First-principles data

compound	system	theory	remark	work function [eV]
bare ruthenium(10$\bar{1}$0)	inhibitor layer of aniline (bound by aniline → C6H6N* + ½ H2), 0.92 nm² slab cell, inhibitor loading 1.1 molecules/nm²	r²SCAN+rVV10	this form may be reached only by further steps	3.82